DFT results

At the r2SCAN+rVV10 level, the reaction C5H9O2* → C4H9* + CO2 at a full inhibitor layer of pivalic acid (bound by tBuCOOH → C5H9O2* + ½ H2; 3.8 per nm²) on bare Ru(0001) surface (in-plane cell area 1.57 nm²) (remark: other bonds change too) shows a C-C distance at the transition state (a bond that the reaction breaks) of 1.99 Å, a O-Ru distance at the transition state (a bond that the reaction breaks, shorter of two) of 2.08 Å, a O-Ru distance at the transition state (a bond that the reaction breaks, longer of two) of 2.09 Å and a lower bound on the transition state's imaginary frequency of 222 cm-1.
According to r2SCAN+rVV10, the reaction C2F3O* → CF3* + CO* at a full inhibitor layer of CF3COOH (bound by CF3COOH → C2OF3* + O* + ½ H2; 3.4 per nm²) on bare W(110) surface (in-plane cell area 1.48 nm²) has a C-C distance at the transition state (a bond that the reaction breaks) of 2.14 Å, a lower bound on the transition state's imaginary frequency of 297 cm-1 and a zero-point correction to the activation barrier of -0.06 eV.